optB86b-vdW gives a 4-layer GaS stack in AbbA BccB CaaC AccA stacking order (stacking order: bottom → top, anions: uppercase) (remark: not checked against measurements; this method probably binds layers somewhat too strongly) an interlayer binding energy (per interface) of 19.23 meV/Å².
rev-vdW-DF2 predicts that a 3-layer stack of H-MoTe2 in AbA CaC AcA stacking (sites lettered from the bottom, anions in capitals) (remark: not checked against measurements; sensitive to the choice of valence shells) has an interlayer binding energy (per interface) of 23.36 meV/Å².
optB86b-vdW predicts that a bilayer of GaSe-type GaInS2 (S-Ga-In-S from the bottom) on HfSe2 sliding from AbC AccA to AbC BaaB stacking (sites lettered from the bottom, anions in capitals, strained to a common lattice) (remark: not checked against measurements; sensitive to the choice of valence shells) has an interlayer binding energy (in AbC AccA stacking) of 20.26 meV/Å², a sliding barrier (out of AbC AccA stacking) of 19.90 meV per unit cell, a sliding barrier per area (out of AbC AccA stacking) of 1.655 meV/Å², a sliding barrier (out of AbC BaaB stacking) of 9.57 meV per unit cell and a peak interlayer shear stress (out of AbC AccA stacking) of 347 MPa.
rev-vdW-DF2 predicts that a parallel-oriented vdW heterobilayer of MgBr2 on GaSe whose stacking order changes from AbbA BcA to AbbA CaB by in-plane translation (stacking order: bottom → top, anions: uppercase, in-plane lattices: strained to match) (remark: not checked against measurements; sensitive to the choice of valence shells) has an interlayer binding energy (in AbbA BcA stacking) of 13.72 meV/Å², a sliding barrier (out of AbbA BcA stacking) of 11.86 meV per unit cell, a sliding barrier per area (out of AbbA BcA stacking) of 0.949 meV/Å², a sliding barrier (out of AbbA CaB stacking) of 11.40 meV per unit cell and a peak interlayer shear stress (out of AbbA BcA stacking) of 213 MPa.
optB86b-vdW predicts that a 5-layer WSe2 multilayer stacked AbA BcB CaC AbA BaB from the bottom up (stacking order: bottom → top, anions: uppercase) (remark: not checked against measurements; sensitive to the choice of valence shells) has an interlayer binding energy (per interface) of 24.99 meV/Å².
optB86b-vdW predicts that a 5-layer stack of BN in Ab Bc Ab Bc Ca stacking (stacking order: bottom → top, anions: uppercase) (remark: not checked against measurements; this method probably binds layers somewhat too strongly) has an interlayer binding energy (per interface) of 25.54 meV/Å².
optB86b-vdW gives MoS2 (bottom)/MoS2 (middle)/WS2 (top) in AbA BaB AbA registry (stacking order: bottom → top, anions: uppercase, in-plane lattices: strained to match) (remark: not checked against measurements; this method probably binds layers somewhat too strongly) an interlayer binding energy (per interface) of 25.32 meV/Å².
optB86b-vdW predicts that a 5-layer MoS2 stack with AbA CaC AcA BaB AbA stacking (stacking order: bottom → top, anions: uppercase) (remark: not checked against measurements; this method probably binds layers somewhat too strongly) has an interlayer binding energy (per interface) of 25.28 meV/Å².